Computed values

According to ωB97M-V//ωB97X-D3(BJ), the gas-phase dissociative ionization e⁻ + C5F12 → n-C4F9⁺ + CF3 + 2 e⁻ (parent molecule: perfluoropentane) has a thermodynamic threshold (T = 0 K) of 12.79 eV. According to r²SCAN-D4//PBE0-D3(BJ), the gas-phase reaction Sb(OEt)3 → Sb(OH)(OEt)2 + C2H4 (remark: not checked against measurements) has a single-step enthalpy barrier at 298 K of 232.0 kJ mol⁻¹.